Pb-substituted perovskite BaTiO$_{3}$ (6 Pb on Ba sites per 8 formula units), one quasi-random cell, stress-free, space group P4mm, pseudocubic axes a ≤ b ≤ c, single domain at 0 K and fixed strain by LDA (remark: the same calculation in r2SCAN+rVV10 missed its lab check; the cell is polar, so this may be a frozen ferroelectric's response) -> mean static permittivity 188, static permittivity along a 263, static permittivity along b 263, static permittivity along c 36.7
Sn6 cluster on Ir(111), unreacted with the surface by r2SCAN+rVV10 (remark: this method missed its lab check; a larger cell may hold a lower, longer shape) -> energy of the heaped or upright form less the flat-lying form 2.07 eV
diamond cubic elemental silicon (space group Fd$\bar{3}$m, no. 227), Cl at an interstitial site paired with Se at a substitutional site, net spin 0 μB at charge +1 and 1 μB at charge 0 by HSE (remark: it has rearranged away from the named sites; depends on the cell's size; such energies were too low in their lab check) -> vertical photoionization energy (electron release from charge 0) 0.08 eV, vertical emission energy if radiative (hole capture at charge 0) 1.06 eV, vertical photoionization energy (hole release from charge +1) 1.10 eV
cubic diamond (carbon), O at a substitutional site paired with Mg at a substitutional site, charge 0, spin 1, about Cs symmetry, nucleus: O with 2 C at 1.42 Å and 1 Mg at 1.73 Å, part of the defect, 2.08 Å from the atom with the most spin by DD-PBE0 on HSE06 geometries (remark: the ground state is unsure) -> isotropic ¹⁷O hyperfine coupling a -88.1 MHz, axial ¹⁷O hyperfine coupling b (A∥ = a + 2b) -7.46 MHz, quadrupole coupling eQVzz/h of ¹⁷O -12.3 MHz, net spin on the atom (in its Voronoi cell) 0.099 electrons